Task: estimate the r²SCAN with spin–orbit coupling result for p-type carriers in monoclinic Ba3Ag2Te4 in #12.
Answer: max. power factor/τ (Seebeck magnitude ≥ 100 μV/K, T = 300 K) 6.5 ×10¹⁰ W/(m K² s)